DFT results

hybrid DFT (HSE06) run on Pb2CuS3 in Immm (remark: without LO-TO splitting) finished: highest Γ-point phonon frequency = 318 cm-1
rVV10 run on Si2SeS3 in P21 finished: mh* (harmonic average over directions) = 2.012 m0, arithmetic mean of the Voigt and Reuss shear moduli = 9.02 GPa, modulus of elasticity (Hill average) = 23.40 GPa, largest normal-mode wavenumber at the simulation cell's Brillouin-zone center = 560.1 cm-1, formation energy referenced to the P21/c phases of SiS2 and SiSe2 = 6.308 meV atom⁻¹, ν (Hill average) = 0.297
PET-MAD-S 1.6 (machine-learned potential) run on LuWN3 in P21/m finished: average volume per atom = 14.6 Å^3/atom
MACE-MPA-0+D3(BJ) (machine-learned potential) run on NaBO2 in C2/c, monoclinic, in the AgBO2 lattice (remark: without LO-TO splitting) finished: highest Γ-point phonon frequency = 1096 cm-1